DD-r²SCAN run on C-type Y2O3, Cl atom occupying an O lattice site, overall spin moment 0 μB when the defect charge is +1, 1 μB when it is 0 (remark: from an extrapolated curve; such barriers missed their lab check, and real ones can be far lower) finished: classical capture barrier from the configuration-coordinate curves (electron capture at charge +1) = 0.00 eV, Marcus capture barrier (electron capture at charge +1) = 0.00 eV
HSE06 ΔSCF on r²SCAN+rVV10 geometries run on (100)-oriented Si0.5Ge0.5 in the 2×1 dimer reconstruction with one chemisorbed Cl at every dimer atom, C atom (bonded to H and 2 C; one of 3 alike) of intact adsorbed pyridine, adsorbed at an areal density of 0.82/nm² (remark: one random arrangement of the alloy; a bond of the surface opens; less sure, as electrons probably drifted into a level that the hole pulls down) finished: core-level C 1s binding energy (from the vacuum level of the adsorbate-free surface, calibrated to one measured line) = 291.43 eV